N on O's site in amorphous InGaZnO4 (cooled at 270 K/ps), at an O site originally bonded to Ga at 1.90 Å, Zn at 1.98 Å, Zn at 2.05 Å, In at 2.19 Å; HISS (remark: a learned potential made the glass; not checked against measurements, and a related check on crystals missed; a single hole may be bound too weakly; one site in one model); effective U parameter (correlation energy) 0.08 eV